First-principles data

We ran harmonic transition-state theory on r2SCAN+rVV10//rev-vdW-DF2 on the surface reaction cyclo[CH(O)CHCHCHCHCH](ads) → C6H6(ads) + O(ads) on Ir(100) (remark: the same calculation in rev-vdW-DF2 missed its lab check on barriers) and found that its log10 of the forward rate constant in s⁻¹ at 200 °C is 9.6, its log10 of the forward rate constant in s⁻¹ at 300 °C is 10.3, its log10 of the forward rate constant in s⁻¹ at 400 °C is 10.7 and its log₁₀(k_−1/s⁻¹), reverse step, per site with θ = 1 for each reacting adsorbate, T = 300 °C is -0.6.
When the reaction AlH3(N(CH3)3)* → AlH2(N(CH3)3)* + H* on Mo(110) precovered with 2.3 acac per nm² (1.75 nm² cell, acac: acetylacetonate) is calculated with harmonic transition-state theory on RPBE//rev-vdW-DF2 (remark: it may split as it lands; the layer has a lower arrangement that the search missed; may be too fast, as any rise to the separated fragments isn't counted), the log10 of the forward rate constant in s⁻¹ at 200 °C is 13.0, the log10 of the forward rate constant in s⁻¹ at 300 °C is 13.1 and the log10 of the forward rate constant in s⁻¹ at 400 °C is 13.1.